Calculated properties

- WSi2 (space group I4/mmm), C11b structure, in uniaxial strain normal to (110), lateral lattice held: r²SCAN (remark: not checked against measurements; approximate; only a few wavevectors were tested) Cauchy stress at the first lattice instability (soft-phonon type) 35.1 GPa, tensile engineering strain at first instability 11.2 %